First-principles data

At the r2SCAN level, silicon on the arsenic site (site 3 of 5) in In<sub>4</sub>Ga<sub>2</sub>PAs<sub>5</sub> [No. 25] (1 in 10) shows a lattice constant a of 4.141 Å, a lattice constant b of 4.148 Å, a lattice constant c of 18.13 Å, a mean distance from the doped site to its 4 nearest neighbours of 2.582 Å and a change in volume per atom of -0.308 %.
At the PBEsol level, HgSnBi<sub>2</sub> [No. 166] (remark: without LO-TO splitting) shows a highest zone-center phonon frequency of 108 cm-1.
According to PET-MAD-S 1.6 (machine-learned potential), Heusler TiPd<sub>2</sub>Sn [No. 225] has a formation energy of -0.61 eV/atom.
According to HSE06, a neutral beryllium interstitial in BeO [No. 176] (36-atom cell) has a largest shift of a host atom of 1.615 Å.
According to optB88-vdW, In substituting for Sc in ScS [P63/mmc] (1 in 16) has a density of states within about 0.4 eV of the Fermi level of 0.441 states/eV per atom.
At the HSE06 level, neutral antisite manganese on the gold sublattice (site 6 of 7) in MnAu<sub>14</sub>Ge [No. 38] (32-atom cell) shows a density of states within about 0.4 eV of the Fermi level of 0.287 states/eV per atom, a spin polarisation near the Fermi level of 0.19 %, a net spin moment of the cell of 13.27 μB and a largest spin moment on one atom of 4.593 μB.
According to PBEsol, a neutral sulfur monovacancy (next to 3 Mo and 1 Y) in Chevrel-phase YMo<sub>6</sub>S<sub>8</sub> [No. 148] (30-atom cell) has a density of states within about 0.4 eV of the Fermi level of 0.383 states/eV per atom.
According to r2SCAN, cobalt on the palladium site in MgPd<sub>2</sub>Cu [No. 123] (1 in 16) has a lattice constant a of 4.071 Å, a lattice constant c of 3.431 Å, a mean distance from the doped site to its 14 nearest neighbours of 2.819 Å and a change in volume per atom of 0.098 %.
According to HSE06, a (110)-oriented surface of Cu<sub>3</sub>AsTe<sub>4</sub> [No. 31] (10.9 Å film) (remark: doubtful: it includes the strain energy of another functional's geometry) has a surface energy of 0.33 J/m2.
At the LDA level, nitrogen on the oxygen site (4-fold site) in Y<sub>2</sub>Zr<sub>2</sub>O<sub>7</sub> [No. 12] (1 in 21) (remark: doubtful: it includes the strain energy of another functional's geometry) shows a substitution energy of 5.68 eV.
At the MACE-MPA-0 (machine-learned potential) level, a (010)-oriented surface of NiPS [No. 29] (11.0 Å film) shows a surface energy of 0.34 J/m2.
According to r2SCAN, ordered Ge<sub>0.5</sub>Sn<sub>0.5</sub>Se<sub>0.125</sub>S<sub>0.125</sub>Te<sub>0.75</sub> [No. 107] has a mean electron effective mass of 0.22 m_e.
According to PBEsol, ordered Hf<sub>3</sub>In<sub>0.5</sub>Al<sub>0.5</sub> [No. 123] has a density of states within about 0.4 eV of the Fermi level of 0.795 states/eV per atom.
At the r²SCANh level, scandium on the vanadium site in InVO<sub>4</sub>-V (1 in 4) shows a calculated widest gap near the Fermi level of 2.457 eV, a calculated gap between filled and empty levels of 2.457 eV, a net spin moment of the cell of 2 μB and a largest spin moment on one atom of 0.577 μB.
According to r2SCAN, the (11-20) surface of SrCuBi [P63/mmc] (9.2 Å film) has a calculated band gap of 0.67 eV.
At the GAM level, a (110)-oriented surface of AuAgCuIn<sub>3</sub> [No. 12] (4.7 Å film) shows a work function of 4.09 eV.